Calculated properties

| Compound | Space group | Case | Method | Unit-cell edge length a [Å] | Unit cell dimension c [Å] | Average distance from the impurity site to the 4 nearest atoms [Å] | ΔV_atom/V_atom [%] |
|---|---|---|---|---|---|---|---|
| Cd3ZnS4 | P-4m2 | In substituting for Cd (site 2 of 2), 1 in 12 | r2SCAN meta-GGA | 4.063 | 11.67 | 2.559 | 1.110 |